amorphous InGaZnO4, reaction In-O + H2O → In-OH + H-O of one molecule with one In-O bond, at one 2.13 Å bond picked for a low transition state, with the attacked In bonded to 5 O, and the leaving O to 1 Ga and 2 In at angles of 94° and 120° to the bond, with the molecule beside it, before it reacts by r2SCAN+rVV10 (remark: a learned potential made the glass; other bonds change too) => net Bader charge of the indium atom under attack 1.91 e, atoms-in-molecules (AIM) net charge of the leaving oxygen -1.30 e, Bader charge on the O atom of the molecule -1.32 e, Bader charge of the transferred hydrogen 0.66 e
amorphous-phase In₂O₃, reaction In-O + HF → In-F + H-O of one molecule with one In-O bond, at one 2.08 Å bond picked for a low transition state, with the attacked In bonded to 5 O, and the leaving O to 3 In at angles of 118° and 119° to the bond, in the product by r2SCAN+rVV10 (remark: a learned potential made the glass; other bonds change too; the molecule falls apart with no barrier; the attacked bond doesn't fully break) => net Bader charge of the indium atom under attack 1.99 e, atoms-in-molecules (AIM) net charge of the leaving oxygen -1.32 e, Bader charge on the F atom of the molecule -0.81 e, Bader charge of the transferred hydrogen 0.64 e